| compound | symmetry | method | magnetic moment per atom [Bohr magnetons per atom] |
|---|---|---|---|
| CaPa2N4 | No. 62 | r2SCAN | 0.00 |